*AlI₂ → *AlI + *I over Mo(321) by harmonic transition-state theory on rev-vdW-DF2 (remark: this method missed its lab check on barriers; a bond is so stretched that an adsorbate may be little more than its pieces; no saddle, as the path falls straight to the products) -> log10 of the forward rate constant in s⁻¹ (200 °C) 12.6, log10 of the forward rate constant in s⁻¹ (300 °C) 12.5, log10 of the forward rate constant in s⁻¹ (400 °C) 12.4